Computed values

compound & space group & system & theory & remark & result \\
\hline
Ag4TeO4S & P213 & Cu substituting for Ag (3-fold site), 1 in 16 & DFT-PBEsol & - & calculated largest spacing between adjacent energy levels near the Fermi level 0.593 eV; calculated HOMO-LUMO energy gap ΔE$_{HL}$ 0.593 eV \\
Li2 Mg1 S2 Se2 Si1 & #5 & - & DFT-HSE06 & - & formation energy per atom -1.18 eV per atom \\
LuScInF7 & Immm & - & N12 & - & hole eff. mass (directional harmonic avg.) 3.652 m0; median optical transition energy 8.590 eV \\
Al3 Cu1 Hf3 Ni1 Pd1 & #174 & - & DFT-r2SCAN & - & formation energy per atom -0.63 eV per atom \\
Ir1 Rh1 & #59 & (001) surface, 10.8 Å thick film & r2SCAN+SOC & - & surface energy per unit area 2.59 J m⁻² \\
HgZn2Te3 & Cc & - & r2SCAN+SOC & doubtful: it includes the strain energy of another functional's geometry & formation energy per atom -0.44 eV per atom \\
Ba6 Ge4 In1 Zn3 & #5 & - & DFT (LDA) & - & density of states within about 0.4 eV of the Fermi energy 0.596 states/eV per atom \\
Cu2 Pt1 & #141 & (110) surface, 7.8 Å thick film & PET-OMat-S (machine-learned potential) & - & surface energy per unit area 1.79 J m⁻² \\
Cu2 Ni1 Pd1 & #166 & (11$\bar{2}$0) surface, 3.9 Å thick film & HSEsol & - & total magnetic moment per atom 0.22 μB per atom \\
Sc3 Te4 & #55 & - & DFT-r2SCAN & - & lattice parameter a 6.812 Å; unit-cell edge length b 14.36 Å; lattice parameter c 4.155 Å \\
TiSiSb & P4/nmm & (100) surface, 10.8 Å film & r2SCAN+D3(BJ)-ATM & - & surface energy per unit area 1.68 J m⁻² \\
Ge2 Hf1 Ni1 & #129 & neutral Hf antisite on the Ni site, 32-atom host supercell, chemical potentials taken from the elemental phases & DFT-r2SCAN & - & ΔE$_{f}$ 1.11 eV \\
Cl4 Cu1 In1 & #82 & - & DFT-PBEsol & - & elastic stiffness constant C$_{13}$ 6.58 GPa; elastic stiffness constant C$_{33}$ 16.85 GPa; elastic stiffness constant C$_{44}$ 7.52 GPa \\
Bi1 Ga1 Zn1 & #216 & (110) surface, 18.6 Å thick film & PBEsol+D3(BJ) & doubtful: it includes the strain energy of another functional's geometry & surface energy per unit area 0.89 J m⁻² \\
Mo1 S8 V1 W2 & #44 & - & r2SCAN+D3(BJ) & doubtful & density of states within about 0.4 eV of the Fermi energy 0.253 states/eV per atom \\
AgTaO3 & R-3c & - & HSE06@PBE & - & calculated largest spacing between adjacent energy levels near the Fermi level 3.859 eV; calculated HOMO-LUMO energy gap ΔE$_{HL}$ 3.859 eV \\